Calculated properties

## Ca4Hf4O11 in Pm, monoclinic
r2SCAN results
elastic constant (C44): 89.4 GPa
elastic constant (C55): 107 GPa
elastic constant (C66): 79.5 GPa
elastic constant (C15): 0.0 GPa
elastic constant (C25): 1.1 GPa
elastic constant (C35): -0.7 GPa

## CoGe3Sr in Cmmm, orthorhombic
r2SCAN results
field gradient Vzz (Sr): 1.88 ×10²¹ V/m²
field gradient's asymmetry (Sr): 0.59
quadrupole coupling size (Sr): 13.9 MHz
highest NQR line (Sr): 2.24 MHz
field gradient Vzz (Co): 3.82 ×10²¹ V/m²
field gradient's asymmetry (Co): 0.85

## Ga3Ir2Ti3 in P-62m, hexagonal, 193Ir Mössbauer resonance
r2SCAN results
isomer shift against Ir metal (Ir): 1.75 mm/s

## Br4CsNbS in C2, monoclinic
r2SCAN with spin–orbit coupling results
valence spin splitting: 39 meV
conduction spin splitting: 0.00 meV
conduction spin splitting coefficient α: 0.07 eV Å

## BiInIrO6 in P-31c
r2SCAN results
computed band gap: 0.0 eV

## N9Sr3U4 in R3, rhombohedral
r2SCAN results
energy above hull: 53 meV/atom
cohesive energy: 5.85 eV/atom
density: 8.46 g/cm³
formation energy with spin-orbit coupling: -1.496 eV/atom

## CrNaO8W2 in P2/c, monoclinic
r2SCAN+U shifted to the HSE06 gap results
onset of direct absorption at 1 per μm: 3.67 eV
computed onset above band gap: 0.21 eV
onset of direct absorption at 10 per μm: 4.70 eV
direct absorption at 589 nm: 0.00 per μm
efficiency of an ideal solar cell 0.5 μm thick by direct absorption: 0.6 %

## Tl3CeAc2Se6 in C2/m
r2SCAN+rVV10 results
electron mass (at 3° from a): 8.3 m_e
electron mass (along b): 10 m_e
electron mass (at 3° from the normal to the ab plane): 32 m_e

## Sc2Cu2Sb in P4/mbm
r2SCAN results
reflectance (450 nm): 49 %
reflectance (550 nm): 50 %
reflectance (633 nm): 55 %
reflectance (650 nm): 55 %

## GaMg14Sn in P4/mmm, tetragonal
r2SCAN results
field gradient Vzz (Ga): 2.15 ×10²¹ V/m²
field gradient's asymmetry (Ga): 0.00
quadrupole coupling size (Ga): 8.87 MHz
highest NQR line (Ga): 4.44 MHz
field gradient Vzz (Sn): 4.61 ×10²¹ V/m²
field gradient's asymmetry (Sn): 0.00

## O24P6Sb2Ti3V in R3, rhombohedral
HSE06 results
sizes of the largest moments within atomic spheres (V): 2.28 μB
sizes of the largest moments within atomic spheres (Ti): 0.69 μB

## O8Se2TlY in C2/m, monoclinic
HSE06 results
computed least direct gap: 5.75 eV
computed band gap with spin-orbit coupling: 5.49 eV
computed least direct gap with spin-orbit coupling: 5.69 eV

## Pt5In2S6 in P21/c
HSE06 results
computed least direct gap: 0.77 eV
computed band gap with spin-orbit coupling: 0.54 eV
computed least direct gap with spin-orbit coupling: 0.74 eV

## apatite calcium fluoride phosphate
r2SCAN results
electron mass (in the ab plane): 0.56 m_e
electron mass (along c): 0.54 m_e

## Br2CeH in R3m, rhombohedral
r2SCAN+rVV10 results
volume: 25 Å³ per atom

## C19H14Cl3N2ORh in P-1, triclinic
r2SCAN+rVV10 results
nearest neighbours (Rh–Cl): 2.35 Å

## Ba4TeSe3 in I4/mmm
HSE06 results
computed least direct gap: 2.61 eV
computed band gap with spin-orbit coupling: 2.40 eV
computed least direct gap with spin-orbit coupling: 2.40 eV

## Cu3Pd2 in P4/mmm, tetragonal
r2SCAN results
volume: 13 Å³ per atom

## C8H12Br4Se in P-1, triclinic
r2SCAN+rVV10 results
formation energy: -0.1 eV per atom

## BaMgCoF6 in C2/c
r2SCAN+U results
bulk modulus: 66 GPa

## As4Cu3La2Pt in P-4m2, tetragonal
r2SCAN results
nearest neighbours (Cu–As): 2.40 Å
nearest neighbours (Pt–As): 2.56 Å
nearest neighbours (La–Pt): 3.26 Å

## BaZnO2 (barium zincate) in R-3m, rhombohedral
r2SCAN results
mean Bader basin volume (Ba): 26.0 Å³
mean Bader basin volume (Zn): 23.3 Å³
mean Bader basin volume (O): 19.8 Å³

## Cl8H2KOs in P-1, triclinic
r2SCAN+rVV10 results
electrons per atom (filled shells, K 3p): 6.0
band centre from the valence band top (filled shells, K 3p): -11.95 eV
electrons per atom (filled shells, Os 5d): 5.7
band centre from the valence band top (filled shells, Os 5d): -3.63 eV
electrons per atom (filled shells, H 1s): 0.4
band centre from the valence band top (filled shells, H 1s): -5.41 eV

## Al2O6W in P-31m, trigonal
r2SCAN results
elastic constant (C11): 488 GPa
elastic constant (C12): 148 GPa
elastic constant (C13): 174 GPa
elastic constant (C33): 462 GPa
elastic constant (C44): 233 GPa
elastic constant (C15): -28.2 GPa

## ordered Ba0.5Ca0.5Ga in Cmcm, orthorhombic
r2SCAN results
mean Bader charge (Ba): 1.05 e
mean Bader charge (Ca): 0.72 e
mean Bader charge (Ga): -0.88 e

## Sr3Ir2O9 in R-3c
r2SCAN results
shear modulus: 19.8 GPa
Young's modulus: 55.4 GPa
Poisson ratio: 0.40
density: 7.21 g/cm³
hydrostatic bulk modulus: 90.0 GPa
universal anisotropy index: 24

## CoKO2 in P4/nmm, tetragonal
r2SCAN+U results
field gradient Vzz (K): 2.67 ×10²¹ V/m²
field gradient's asymmetry (K): 0.02
quadrupole coupling size (K): 3.90 MHz
highest NQR line (K): 1.95 MHz
field gradient Vzz (Co): 12.7 ×10²¹ V/m²
field gradient's asymmetry (Co): 0.07

## C6H6BrCuNO4 in P2_1/c, monoclinic
r2SCAN+rVV10 results
site moments (Cu): 0.66 μB
site moments (Br): 0.07 μB

## LaNbO4 (lanthanum niobate) in P2/c, monoclinic
r2SCAN results
shear modulus: 56.8 GPa
Young's modulus: 151 GPa
Poisson ratio: 0.33
density: 5.94 g/cm³
hydrostatic bulk modulus: 140 GPa
universal anisotropy index: 0.32
observed: LaNbO4 (C2/c): bulk modulus 111 GPa; LaNbO4 (monoclinic, C2/c): density 5.906 g/cm³ (powder, X-ray density, XRD unit cell)

## CaPd2Zn in R-3m, rhombohedral
r2SCAN results
field gradient Vzz (Ca): -3.65 ×10²¹ V/m²
field gradient's asymmetry (Ca): 0.00
quadrupole coupling size (Ca): 3.60 MHz
highest NQR line (Ca): 0.772 MHz
field gradient Vzz (Pd): 8.29 ×10²¹ V/m²
field gradient's asymmetry (Pd): 0.00

## Ca2AuSi3 in Fmmm
r2SCAN results
colour CIELAB (L*): 71
colour CIELAB (a*): -2
colour CIELAB (b*): -5
colour CIELAB (C*): 6

## FrPPt in P2_1/c, monoclinic
r2SCAN+rVV10 results
states at Fermi level with spin-orbit coupling: 0.19 per eV per atom